Computed values

| formula | space group | theory | result |
|---|---|---|---|
| cadmium hafnium oxide (CdHfO₃) | Pnma | r2SCAN + spin-orbit coupling | spin splitting ΔEVB 0.00 meV; k-linear spin-splitting coefficient of the valence band 0.00 eV Å; conduction-band spin splitting 0.00 meV; conduction-band spin-splitting constant α 0.00 eV Å |
| La-Mg-Cu compound La₅MgCu₄ | P4/mmm | r²SCAN | imaginary dielectric function ε2 (interband only) at 3 eV 8.2; imaginary dielectric function ε2 (interband only) at 5 eV 6.6 |
| Co1 Sb1 Se1 | P2/m | r²SCAN | μ_Se 0.03 Bohr magnetons |
| Fe-Ni-Pt compound Fe₆Ni₅Pt | Cmmm | r²SCAN | magnetic moment 1.76 Bohr magnetons per atom |
| Ca-Ag-In compound Ca₂Ag₂In | Immm | r²SCAN | Bader volume averaged over Ca sites 15.7 Å³; Bader volume averaged over Ag sites 29.7 Å³; Bader volume averaged over In sites 35.4 Å³ |
| C₁₃H₈F₂O | C2/c | r2SCAN+rVV10 | Bader volume averaged over C sites 10.2 Å³; Bader volume averaged over H sites 5.7 Å³; Bader volume averaged over O sites 17.3 Å³; Bader volume averaged over F sites 17.0 Å³ |
| Ge1 Pt1 Se1 | Pca2₁ | r²SCAN | band gap pressure coefficient 27.1 meV/GPa; calculated volume deformation potential of the band gap aV -3.62 eV; calculated dE_g^dir/d ln V -4.74 eV; bulk modulus 134 GPa |
| W-Ni-Ir compound W₃NiIr₄ | I4/mmm | r²SCAN | density of states at the Fermi level with spin-orbit coupling 0.52 per eV per atom; cohesive energy with SOC 6.86 eV atom⁻¹ |